DFT results

DFT (r2SCAN) predicts that monoclinic GeHf$_4$SnN$_8$ in #6 has a hole effective mass (harmonic mean over directions) of 1.367 m0. DFT (PBEsol) gives tetragonal Sc$_2$GaBAl$_4$N$_8$ in #119 (remark: doubtful) a hole effective mass (harmonic mean over directions) of 2.463 m0. PBE+D3(BJ) predicts that trigonal MgCd$_2$Cl$_6$ in #162 (remark: doubtful) has a hole effective mass (harmonic mean over directions) of 1.897 m0. DFT (PBEsol) gives rhombohedral Mg$_2$LaTaO$_6$ in #148 (remark: doubtful) a hole effective mass (harmonic mean over directions) of 1.676 m0. DFT (PBEsol) gives NaLiPtH4 in I-4m2 (remark: doubtful) a hole effective mass (harmonic mean over directions) of 1.665 m0. DFT (PBEsol) predicts that triclinic RbAgIn$_2$Br$_8$ in #2 (remark: doubtful) has a hole effective mass (harmonic mean over directions) of 1.533 m0. PBE+D3 gives rhombohedral In$_2$SeS in #160 a hole effective mass (harmonic mean over directions) of 0.166 m0. DFT (PBEsol) gives monoclinic Li$_2$CO$_3$ (lithium carbonate) in #11 (remark: doubtful) a hole effective mass (harmonic mean over directions) of 6.187 m0. r2SCAN+D3(BJ) predicts that an ultrathin sheet of rhombohedral bismuth selenide in #166 (2-layer stack) has a hole effective mass (harmonic mean over directions) of 8.671 m0. DFT (PBE) predicts that orthorhombic SnGeSi$_4$O$_{12}$ in #21 (remark: doubtful) has a hole effective mass (harmonic mean over directions) of 3.129 m0. DFT (PBEsol) gives monoclinic ScTaO$_4$ (scandium tantalate) in #12 (remark: doubtful) a hole effective mass (harmonic mean over directions) of 8.130 m0. DFT (PBEsol) predicts that cubic perovskite lithium barium hydride has a hole effective mass (harmonic mean over directions) of 0.301 m0. BLYP+D3(BJ) predicts that In3AlP3Sb in Aem2 (remark: doubtful: the gap is so narrow that the bands may be inverted) has a hole effective mass (harmonic mean over directions) of 0.390 m0. DFT (PBEsol) predicts that In3AlO6 in Cm has a hole effective mass (harmonic mean over directions) of 1.515 m0. revPBE predicts that HfZr2N4 in Imma (remark: doubtful) has a hole effective mass (harmonic mean over directions) of 0.631 m0. r2SCAN+rVV10 predicts that an ultrathin sheet of rhombohedral Al$_2$TeSe in #160 (1L) has a hole effective mass (harmonic mean over directions) of 0.233 m0.